Calculated properties

NaBaBi [P6_3/mmc, #194] / r2SCAN+rVV10 / formation energy from the elements -0.86 eV/atom
AgCrS2 (silver chromium disulfide) [R3m, #160] / r2SCAN+rVV10 / hole effective mass in the heaviest direction 2.54 mₑ / vertical energy spacing from the valence band edge to the next band below 0.00 eV / minimum energy separation to the next conduction band for states near the CBM 0.41 eV / minimum energy spacing between the highest and second-highest valence bands near the band edge 0.00 eV
Na2AgAs [Cmcm] / DD-r2SCANH with spin-orbit coupling / calculated VBM–CBM gap 1.44 eV
Cs6AgSn8 [R-3, #148] / r2SCAN+rVV10 / formation energy from the elements -0.31 eV/atom
h-boron nitride, gap: G0W0 / the Bethe-Salpeter equation (on r2SCAN's bands) / BSE-calculated electron–hole binding energy of the lowest-lying spin-singlet exciton 0.484 eV / energy of the first bright exciton relative to the lowest singlet exciton 11 meV / energy spacing from the lowest singlet exciton (S_1) to the first nondark one 11 meV / total oscillator strength of the first bright excitonic transition 10.31 per nm³ / first bright exciton's oscillator strength in its most strongly absorbed polarisation 15.5 per nm³ / ΔE_ST 44.1 meV [experimental value: exciton binding energy 150 meV (hexagonal, approximate)]
Sr4Sb4I3 [I4/mmm, #139] / optB86b-vdW / ρ_calc 5.34 g/cm^3 / energy relative to the most stable decomposition products 102 meV per atom / DOS(E_F) 0.24 per eV per atom
NaAg3Te4 [Pnma, #62] / HSE06 / calculated VBM–CBM gap 0.99 eV
BaP2TeO8 [C2/m, #12] / r2SCAN / frequency of the highest optical mode at q = 0 neglecting LO–TO splitting 1171 cm⁻¹
elpasolite CLYB / r2SCAN / electronic part of the relative permittivity (ε_el) 3.17
Sr2Rh2Sn [Immm, #71] / PBEsol / formation energy from the elements -0.47 eV/atom
MgPtSi [Pnma, #62] / r2SCAN / ρ_calc 7.82 g/cm^3 / cohesion energy 4.69 eV/atom / DOS(E_F) 0.334 per eV per atom
SbPO4 [P21/m] / an independent-particle absorption spectrum (r2SCAN, shifted to G0W0's gap) / constringence 51.8 / difference in optical absorption threshold between polarizations 0.00 eV / theoretical maximum solar cell efficiency for a film 500 nm thick 0.0 % / linear absorption coefficient at a wavelength of 315 nm 0.00 per μm / birefringence at 315 nm 0.121 / RI at 315 nm 1.85
ZrPtP [P-6m2, #187] / PBEsol / formation energy from the elements -1.18 eV/atom
CuAlSn2P4 [I-4, #82], gap: HSE06, wavelength: 589, thickness: 100 / r2SCAN / calculated E_P at the smallest direct gap 5.12 eV
KPt3(CN)7 [C2221] / HSE06, on the structure from r2SCAN, of the electrons alone, at long wavelengths / birefringence Δn calculated with HSE06 0.216 / n (HSE06) 1.794
NaCaAlF6 [P312, #149] / r2SCAN / formation energy from the elements -3.81 eV/atom